At the r²SCAN level, single-layer CuInP₂Se₆ with the CuInP₂S₆ structure (at +4% biaxial strain, relaxed from a polar start, dipole pointing up) (remark: the same calculation in r2SCAN+rVV10 missed its lab check) shows a height of the mobile cation above the layer's middle of 1.338 Å.